First-principles data

compound	symmetry	system	theory	remark	result
amorphous InGaZnO$_4$ cooled from the melt at 3 K/ps	-	O atom (bonded to 2 In, 1 Ga and 1 Zn; to 2 In and 1 Ga without the defect; 3.72 Å from the defect) at interstitial H (charge +1; as a hydroxyl; nearest metals Zn at 2.3 Å, Zn at 2.4 Å, Zn at 2.5 Å, Ga at 2.6 Å and In at 2.9 Å)	LAK on r2SCAN geometries	such values missed their lab check; a learned potential made the glass; includes a lasting rearrangement of the glass	quadrupole coupling C_Q of ¹⁷O -1.43 MHz
alpha-Al2O3	R-3c	C on Al's site, charge -1, no free-carrier scattering, 1e20 defects/cm³, averaged over directions	HSE06 (partly with r2SCAN force constants) + T-matrix and Boltzmann transport	the same calculation in r2SCAN missed its lab check on dopants that give free carriers; the defect's scattering is probably a little low	lattice thermal conductivity at 300 K (free paths limited by boundaries to 20 nm) 10.3 W/(m K); lattice thermal conductivity at 300 K (free paths limited by boundaries to 100 nm) 16.0 W/(m K); lattice thermal conductivity at 300 K (free paths limited by boundaries to 1000 nm) 23.4 W/(m K)
a (111) superlattice of perovskite BaTiO3 and BaZrO3	-	2 and 2 cation planes in turn, stress-free, space group P1, pseudocubic axes a ≤ b ≤ c, single domain at 0 K and fixed strain	PBEsol	the same calculation in r2SCAN+rVV10 missed its lab check; functionals disagree on whether it's polar; the cell is polar, so this may be a frozen ferroelectric's response	permittivity between fields of ±1 MV/cm (normal to the layers) 131; polarization induced by 1 MV/cm (normal to the layers, in the stiffer sense) 10.97 μC/cm²; energy density stored at 1 MV/cm (normal to the layers, in the stiffer sense) 5.38 J/cm³; polarization induced by 1 MV/cm (normal to the layers, in the softer sense) 12.04 μC/cm²; energy density stored at 1 MV/cm (normal to the layers, in the softer sense) 5.71 J/cm³
the aqueous cleavage of the Si-N bond of Si(OSiH3)(NH2)2-NHSiH3 (a cluster model of silicon oxynitride) by F⁻ with NH4⁺	-	3 further explicit waters, etchant at 1 mol/L, its parts already together, associative path	ωB97M-V/C-PCM//B3LYP-D4	this method missed its lab check	Gibbs energy of the product complex relative to the separated reactants (25 °C) -36.1 kJ/mol
tetragonal TiPbO$_3$	P4mm	Ir replacing Pb (IrPb)	DD-RSH-CAM	spin-orbit coupling matters here, and is left out; less sure for a partly filled d or f shell	transition level above valence band (+2/+1) 0.82 eV; transition level below conduction band (+2/+1) 3.04 eV; transition level above valence band (+1/0) 1.41 eV; transition level below conduction band (+1/0) 2.45 eV; transition level above valence band (0/-1) 1.80 eV; transition level below conduction band (0/-1) 2.06 eV
Te-substituted GaSb (F-43m, Sb-site dopant fraction 6.25%, dopant concentration 1.1×10²¹ cm⁻³)	-	periodic impurity array (q = 0), undoped r2SCAN+rVV10 latt. params., w/o SOC	LAK on r2SCAN geometries	the same calculation in HSE06 missed its lab check; the sampled k-points may miss some valleys	Fermi level above the valence band edge 1.321 eV; rise of the absorption edge 0.615 eV; optical effective mass of the electrons 0.216 m_e; unscreened plasma energy 2.65 eV
an extra Nb atom in amorphous Ta40W35Si25	-	relaxed from the largest voids, mean over sites	PBEsol on r2SCAN geometries	the same calculation in r2SCAN missed its lab check; a learned potential made the glass; some hops don't start from their lowest state; the glass settled further at some sites; single hops understate the barrier to diffusion	barrier of the easiest single hop 1.93 eV; solution energy at the easiest hop's saddle (against bulk Nb) 3.14 eV
the aqueous oxidation of the Ge-Ge bond of GeH(GeH3)(OH)-GeH3 (a cluster model of germanium) by peracetic acid with HF	-	3 further explicit waters, etchant at 1 mol/L, its parts already together, multistep oxidation	ωB97M-V/SMD//B3LYP-D4	this method missed its lab check; B3LYP-D4 and ωB97M-V disagree, so the saddle may be misplaced; probably too high, as this functional overestimates saddles with a long O-O bond; ωB97M-V's barriers for Ge and SiGe are far above those from measured etch rates	gas-phase electronic part of the Gibbs energy barrier at 25 °C 82.9 kJ/mol; continuum solvation part of the Gibbs energy barrier at 25 °C -23.9 kJ/mol; zero-point part of the Gibbs energy barrier at 25 °C -0.5 kJ/mol; thermal enthalpy part of the Gibbs energy barrier at 25 °C 4.7 kJ/mol; entropic (-TΔS) part of the Gibbs energy barrier at 25 °C 46.9 kJ/mol
W	Im$\bar{3}$m	ordered Ca-for-W substitution (1 per 16 W sites), neutral W$_{15}$Ca supercell, space group Pm-3m, uniaxial tension along [100], transverse stresses relaxed	r2SCAN	-	transverse strain (perpendicular to the load and to [010], at 1% tensile strain) -0.3 %; transverse strain (perpendicular to the load and to [010], at 2.5% tensile strain) -0.7 %; transverse strain (perpendicular to the load and to [010], at 5% tensile strain) -1.4 %; transverse strain (perpendicular to the load and to [010], at 7.5% tensile strain) -2.0 %; transverse strain (perpendicular to the load and to [010], at 10% tensile strain) -2.7 %; transverse strain (perpendicular to the load and to [010], at 12.5% tensile strain) -3.5 %
non-crystalline In-Zn oxide of metal composition In:Zn = 1:5	-	Zn atom (bonded to 4 O at 1.93 to 2.03 Å), pristine structure from quench run 6	r2SCAN	such values missed their lab check; a learned potential made the glass	quadrupole coupling C_Q of ⁶⁷Zn 12.2 MHz; field-gradient asymmetry η 0.39
AlP (space group F-43m) doped with 7.6×10²⁰ cm⁻³ C occupying 3.12% of the P sublattice	-	periodic dopants in charge state q = 0, undoped lattice parameters from r2SCAN, w/o SOC	r2SCAN	the same calculation in HSE06 missed its lab check	calculated change in the band gap on doping (between the host-like band edges) -0.011 eV
non-crystalline In-Zn oxide of metal composition In:Zn = 2:1	-	O atom (neighbours In at 2.14 Å (which has 6 O), In at 2.14 Å (6 O), In at 2.16 Å (6 O), In at 2.26 Å (6 O)), quenched structure 8, no defects, broadening of 1 eV, energy axis shifted so the ZnO peak matches experiment	r2SCAN with half a core hole	such values missed their lab check; a learned potential made the glass	onset of the O K-edge absorption (where the cross-section reaches 0.25 Mb) 531.44 eV; centroid of the O K-edge absorption (over 528 to 548 eV) 538.43 eV; peak energy of the O K-edge absorption (1st of 2 peaks) 533.5 eV; peak energy of the O K-edge absorption (2nd of 2 peaks) 539.6 eV
O at the Ir(111)/TiN(111) coincidence interface with N-terminated TiN	-	A = 1.02 nm² per solute, coincidence lattice of 16:13 surface meshes, azimuthal rotation 13.9°, TiN strained by 0.8% and 0.8%	PBEsol	the same calculation in r2SCAN missed its lab check; an idealized interface, with no sites tried inside the TiN	Rice-Wang change in the work of separation per solute atom (negative if embrittling) (solute on the TiN fracture surface) 0.41 eV
amorphous SiO$_2$ surface carrying 4.1 × 10¹⁴ OH/cm²	-	band of the Si-O stretch of OH bonded to Si (the higher in wavenumber of 2 such; one mode per cell) at the reacting site after the step O-H* + O-Hf(OH)3* → (O)2Hf(OH)2* + H2O (earlier: HfCl4 binds at O-H and loses Cl as HCl, then H2O replaces the grafted group's Cl with OH, releasing HCl (three times)), 1.5 nm² surface cell	r2SCAN+rVV10	such values missed their lab check in r2SCAN+rVV10; one small patch, and a learned potential made the glass; the product may have lower forms	harmonic wavenumber 1062 cm-1; harmonic wavenumber with D in place of H 1022 cm-1
wurtzite GaN	P6$_3$mc	In-F pair (In$_{\mathrm{Ga}}$–F$_{\mathrm{i}}$), charge -1, Cs symmetry, local vibrational mode: the 3rd highest of 7 found about its light atoms, mostly of atoms other than the defect's F	PBEsol at r2SCAN's lattice	further local modes may be missing	harmonic wavenumber 769 cm-1
non-crystalline In-Zn oxide of metal composition In:Zn = 5:1	-	In atom (bonded to 5 O; to 4 O without the defect; 3.42 Å from the defect) at an O vacancy holding two H (charge 0; as two H on metals; the missing O was bonded to 3 In; nearest metals In at 1.8 Å, In at 2.3 Å, In at 2.4 Å, In at 3.1 Å and In at 3.3 Å)	LAK on r2SCAN geometries	such values missed their lab check, which had only other elements; a learned potential made the glass	quadrupole coupling C_Q of ¹¹⁵In -246 MHz
GaSe-like AlS monolayer supported on a polar α-In$_2$Se$_3$-like Ga$_2$S$_3$ monolayer	-	1×1/1×1, polar layer adapted to the lattice by strain, P toward GaSe-type AlS, stacked on the fourfold-metal face	optB86b-vdW	not checked against measurements	valence band maximum relative to the vacuum above -5.371 eV; conduction band minimum relative to the vacuum above -4.286 eV
Si(100)-(2×1):Cl with one Cl on each dimer atom	-	etch step (*Si)SiCl3 + *Si-Cl → *Si-*Si + SiCl4(g) (SiCl4 leaving, with a neighbour's Cl; once the site has reacted with 2 Cl2), 1.18 nm² supercell	r2SCAN+rVV10	not checked against measurements; includes the strain of a crowded layer; the atom is taken from another neighbour than the equation's	reaction energy (to the separated products, at the best site found) -1.00 eV
bare Pd(111)	-	C atom (in C2H5Zn; bonded to 2 H, C and Zn) of the adsorbed product of the step ZnEt2 → ZnEt* + Et*, coverage 0.95 per nm²	PBEsol ΔSCF on r2SCAN+rVV10 geometries	its lab check passed, but had no case like this; the product may have lower forms	core-level C 1s binding energy (from the Fermi level, calibrated to one measured line) 283.01 eV
ZrHfO$_4$	Pc	Sr-Ta pair (SrHf–TaHf), polar orthorhombic phase, Hf and Zr in alternate (001) planes, charge -2, spin 1/2, about C1 symmetry, nucleus: Zr with 7 O at 2.07 to 2.23 Å, 3.44 Å from the atom with the most spin	DD-PBE0 on HSE06 geometries	not checked against measurements	quadrupole coupling eQVzz/h of ⁹¹Zr -23.9 MHz
diffusion of the pair of substitutional Cl and a vacancy on Si sites along the (011) twin boundary in MnP-type NiSi	-	-	RPBE	not checked against measurements	segregation energy from the same defect in bulk NiSi (negative if bound) -0.35 eV
Ta$_2$C	P$\bar{3}$m1	Au solute, element-rich limits at μ$_i$ = μ$_i$(pure element) or where a vacancy formation energy reaches zero, other compounds neglected	optB86b-vdW on r2SCAN geometries	not checked against measurements	equilibrium activation energy of diffusion as an interstitial, from its most stable site (Ta-rich) 6.68 eV; equilibrium activation energy of diffusion as an interstitial, from its most stable site (C-rich) 7.67 eV
antipolar orthorhombic (Pbca) ZrO2 with V on 12.5% of the cation sites and N on 6.25% of the anion sites	-	stress-free, one quasi-random Zr28V4O60N4 cell	HSE06 on r2SCAN+rVV10 geometries	not checked against measurements; the polar phase is strongly distorted; a more distorted form of the stress-free polar phase is lower	energy relative to the polar Pca21 phase 49.5 meV per formula unit
beta-Ga$_2$O$_3$	-	Li-Ti pair (LiGa–TiGa), charge 0, spin 1/2, on the Ga site with 4 O at a mean 1.84 Å and the Ga site with 6 O at a mean 2.00 Å, about C1 symmetry, nucleus: O with 3 Ga at 1.85 to 2.00 Å, 2.51 Å from the atom with the most spin	HSE06	-	isotropic ¹⁷O hyperfine coupling a -32.0 MHz; axial ¹⁷O hyperfine coupling b (A∥ = a + 2b) -22.1 MHz; quadrupole coupling eQVzz/h of ¹⁷O 3.51 MHz; field-gradient asymmetry η 0.10; net spin on the atom (in its Voronoi cell) 0.125 electrons; net s spin on the atom (in its PAW sphere) 0.005 electrons